a-InGaZnO4 model prepared by cooling at 3 K/ps, In atom (bonded to 5 O at 2.06 to 2.26 Å) (the higher in coupling of 2 such), no defects, quench #1 / r2SCAN with semicore states (remark: such values missed their lab check, which had only other elements; a learned potential made the glass) / nuclear quadrupole interaction constant C_Q(¹¹⁵In) 375 MHz
GaAs(110) + 8.9 Cl/nm² (adsorbed on the bare surface), reaction Cl(g) → Cl(surface), periodic surface cell, 1.35 nm² in area / HSE06//r2SCAN+rVV10 (remark: r2SCAN+rVV10 missed its lab check on metals; a rebuilt layer, which a real surface needn't reach) / ΔE_r averaged over coverage from 0 to this value -2.89 eV
germanium, substitutional oxygen dopant (O_{Ge}), -1 charge state, spin 1/2, O relaxed to an interstitial-like position next to its vacated site / DFT-r2SCAN (remark: rough, as an atom is too loosely held to be harmonic) / on-site spring constant k_min of oxygen in the most compliant direction 0.5 eV/Å² / on-site force constant of O along the intermediate principal axis 3.8 eV/Å² / maximum principal value of the onsite force-constant tensor Φ_ii of the oxygen atom 26.1 eV/Å²
thermal ALD of Ru on Ru(10-15) from Ru(acac)3, then Si2H6, doses: 10 Pa for 2 s then 100 Pa for 10 s, with 5 s purges, acac: acetylacetonate / a mean-field microkinetic model on r2SCAN+rVV10//rev-vdW-DF2 (worse than guessing on published processes) (remark: this model missed its lab check; every site acts as a step edge in the model; the precursor already loosens a ligand as it lands; the model has no sink for the precursor's carbon, so any that stays limits growth; saturation is unsure, as dense layers rebuild the surface; no growth of Ru, with solid Ru2Si3 favoured; that may be false, as this functional puts deposition too far uphill) / net Ru GPC at 200 °C 0.00 atoms/nm² / net Ru GPC at 300 °C 0.00 atoms/nm² / net Ru GPC at 400 °C 0.00 atoms/nm²
aqueous conversion of [Co(C3H4N2)(OH)(H2O)4]⁺ (octahedral, quartet, ligand bound by 1 ring N, protonated at ring N) to [Co(C3H4N2)(OH)(H2O)3]⁺ (trigonal bipyramidal, quartet, ligand bound by 1 ring N, protonated at ring N), balanced by liquid water; ligand, in any protonation state: pyrazole / r2SCAN-D4/SMD//B3LYP-D4 with no outer waters (remark: not checked against measurements) / Gibbs energy change under standard-state conditions at 25 °C 3.9 kJ/mol
La/Ta co-doped tetragonal Hf0.5Zr0.5O2 (P42/nmc) with 6.25% La and 6.25% Ta on the cation sites, fully relaxed, single Hf14Zr14La2Ta2O64 SQS / DFT (LDA) (remark: not checked against measurements) / shortest pseudocubic lattice parameter 5.051 Å / middle pseudocubic lattice parameter 5.065 Å / pseudocubic long-axis length 5.131 Å
ordered Ga0.125Al0.875N (space group No. 8), titanium interstitial defect (Ti_{i}), atomically ordered alloy / DD-RSH-CAM / r_min(Ti–N), charge state q = +4 1.78 Å / r_min(Ti–N), charge state q = +3 1.83 Å / r_min(Ti–N), charge state q = +2 2.02 Å / r_min(Ti–N), charge state q = +1 2.13 Å / r_min(Ti–N), charge state q = 0 2.24 Å / r_min(Ti–Ga), charge state q = -2 2.05 Å
Sc adatom on free-standing graphene with a divacancy having 4 edge C atoms substituted by O / rev-vdW-DF2 on r2SCAN+rVV10 geometries (remark: not checked against measurements; leaving the opening costs more) / energy barrier for passing through the monolayer from the landing site 0.76 eV / trans-sheet penetration energy barrier measured from the deepest adsorption or binding site 1.24 eV